| Compound | Space group | Theory | Magnetization M [μB per atom] |
|---|---|---|---|
| CaMnAl2O6 | C2 | r²SCAN+U | 0.00 |